Calculated properties

| compound | symmetry | functional | result |
|---|---|---|---|
| La₃Si₅ | P6̄2c | r²SCAN | mean Bader basin volume (La) 23.3 Å³; mean Bader basin volume (Si) 23.8 Å³ |
| LaPd₉Zn₃ | C2/m | r²SCAN | nearest neighbours (Pd–Zn) 2.55 Å; nearest neighbours (La–Pd) 3.11 Å |
| Ti₂TaPd | P4/mmm | r²SCAN | states at the Fermi level per eV per atom of its element (Ti 3d) 0.87; states at the Fermi level per eV per atom of its element (Ta 5d) 0.81; states at the Fermi level per eV per atom of its element (Pd 4d) 0.19 |
| MnInF3 | Ama2 | r²SCAN+U | mean spins with what they induce (Mn) 5 μB |
| Ti₆PtGa | Pm3̄ | r²SCAN | unscreened plasma energy of free electrons 2.89 eV; lowest plasmon 16.25 eV; plasmonic quality −ε1/ε2 at 633 nm 0.74; sunlight absorbed by an opaque piece 36 %; daylight through a 10 nm film 26 %; mean interband ε2 from 800 to 2500 nm 52 |
| Sc₅Co₂Pd | I4/mcm | r²SCAN | mean Bader charge (Sc) 1.37 e; mean Bader charge (Co) -2.01 e; mean Bader charge (Pd) -2.82 e |
| MoPt | Pmma | r²SCAN | interband ε2 (0.5 eV) 55; interband ε2 (0.75 eV) 49; interband ε2 (1 eV) 43; interband ε2 (1.25 eV) 43; interband ε2 (1.5 eV) 33; interband ε2 (2 eV) 30 |
| CmBr₃·6H₂O | P2/c | r²SCAN+rVV10 | volume 12.2 Å³/atom |
| Y₂IrCu₃Ga₄ | P4̄m2 | r²SCAN | interband ε2 (0.5 eV) 90; interband ε2 (0.75 eV) 61; interband ε2 (1 eV) 37; interband ε2 (1.25 eV) 25; interband ε2 (1.5 eV) 21; interband ε2 (2 eV) 13 |
| Tl₂CrZr₂S₆ | C2/m | r²SCAN | electron density of states mass 2.2 m_e; effective density of conduction states at 300 K 8.1e+19 per cm³; distance to the next conduction band of its spin 0.06 eV; hole mass 2.4 m_e; hole density of states mass 4.0 m_e; effective density of valence states at 300 K 2e+20 per cm³ |
| Y₄ScMg₅ | P4/mmm | r²SCAN | energy of formation -0.09 eV/atom |
| CrZn₄ | I4/m | r²SCAN | interband ε2 (0.5 eV) 55; interband ε2 (0.75 eV) 55; interband ε2 (1 eV) 56; interband ε2 (1.25 eV) 37; interband ε2 (1.5 eV) 26; interband ε2 (2 eV) 21 |
| LaMn₆Al₆ | Imm2 | r²SCAN | field gradient Vzz (La) -5.33 ×10²¹ V/m²; field gradient's asymmetry (La) 0.98; quadrupole coupling size (La) 26.6 MHz; highest NQR line (La) 5.10 MHz |
| Li₂Pt₃Sb₂ | R3m | r²SCAN | unscreened plasma energy of free electrons 4.76 eV; least unscreened plasma energy over polarisations 4.23 eV; lowest plasmon 15.64 eV; plasmonic quality −ε1/ε2 at 633 nm 0.73; sunlight absorbed by an opaque piece 38 %; daylight through a 10 nm film 41 % |
| CsYBeF6 | P21/m | r²SCAN+SOC | valence spin splitting 0.00 meV; valence spin splitting coefficient α 0.00 eV Å; conduction spin splitting 0.00 meV; conduction spin splitting coefficient α 0.00 eV Å |
| Rb₃CaNp₂O₉ | P3m1 | r²SCAN+U | electrons per atom (filled shells, Rb 4p) 5.9; band centre from the valence band top (filled shells, Rb 4p) -8.74 eV; electrons per atom (filled shells, Np 6d) 1.7; band centre from the valence band top (filled shells, Np 6d) -2.98 eV; electrons per atom (filled shells, Np 5f) 3.5; band centre from the valence band top (filled shells, Np 5f) -1.71 eV |
| C₁₆H₂₈Cl₆MnN₄ | P1̄ | r²SCAN+rVV10 | hole mass (at 15° from a) 17 m_e; hole mass (at 19° from the normal to the ac plane) 50 m_e |
| KNdP4O12 | P21 | r²SCAN | electrons per atom (filled shells, K 3p) 6.0; band centre from the valence band top (filled shells, K 3p) -10.75 eV; electrons per atom (filled shells, Nd 5d) 1.1; band centre from the valence band top (filled shells, Nd 5d) -3.57 eV; electrons per atom (filled shells, P 3p) 1.1; band centre from the valence band top (filled shells, P 3p) -5.62 eV |
| Y6Sb5Se | C2/m | r²SCAN+rVV10 | states at Fermi level with spin-orbit coupling 0.19 per eV per atom |
| GaAl₃N₄ | Pm | r²SCAN | gap slope with pressure 39.8 meV/GPa; computed gap slope with log volume -8.27 eV; computed least direct gap slope with log volume -8.27 eV; hydrostatic bulk modulus 208 GPa |
| NiH₆I₂ | C2/m | r²SCAN+rVV10 | electrons per atom (filled shells, Ni 3d) 8.8; band centre from the valence band top (filled shells, Ni 3d) -1.05 eV; electrons per atom (filled shells, H 1s) 1.0; band centre from the valence band top (filled shells, H 1s) -5.54 eV; electrons per atom (filled shells, I 5p) 5.2; band centre from the valence band top (filled shells, I 5p) -2.87 eV |
| SrTi(AsO₄)₂ | P3̄ | r²SCAN | field gradient Vzz (Sr) -0.44 ×10²¹ V/m²; field gradient's asymmetry (Sr) 0.00; quadrupole coupling size (Sr) 3.24 MHz; highest NQR line (Sr) 0.539 MHz; field gradient Vzz (Ti) -1.49 ×10²¹ V/m²; field gradient's asymmetry (Ti) 0.00 |
| Li₃Cu₂FeO₆ | C2/m | r²SCAN+U | volume 8.8 Å³/atom |
| Ta₂WMn | Pmma | r²SCAN | computed band gap 0.00 eV |